First-principles data

PdCu<sub>5</sub>(100) surface in C2/m, 19.0 Å film
functional: PBE
density of states within about 0.2 eV of the Fermi level: 0.358 states/eV per atom